Computed values

With DFT-PBE, we obtain for ordered Ga0.25Al0.75 (Cmmm, No. 65) a density of states within about 0.4 eV of the Fermi level of 0.395 states/eV per atom. With TPSS, we obtain for a (100)-oriented film of ordered Ga0.5Al0.5N (~10 Å thick ({11-20} of the parent hexagonal lattice)) an ionization energy of 5.83 eV.